Simulation summary

HgZn3S4 (P-4m2, no. 115), neutral vacant mercury site (Va(Hg)), biaxially strained by +1.2% in the (001) plane (ordered-cell indices), supercell of 32 atoms | DFT-PBEsol | computed width of the largest electronic gap close to E_F: 1.352 eV | computed gap between the highest occupied and lowest unoccupied levels: 0.000 eV
IrO2 (P42/mnm, no. 136), substitutional gallium on the iridium site (Ga(Ir)), 1 in every 8 substituted | DFT-PBE | density of states N(E) averaged over approximately E_F ± 0.4 eV: 0.457 states/eV per atom
(100)-oriented Ru3Ir surface (Imm2, no. 44), t_film = 6.7 Å | PET-OMAD-S (machine-learned potential) | specific surface energy: 3.63 J m-2
(010)-oriented Ga2GeSiO7 surface (Cm, no. 8), t_film = 4.1 Å | PBE+D3(BJ) | computed min. direct gap: 0.716 eV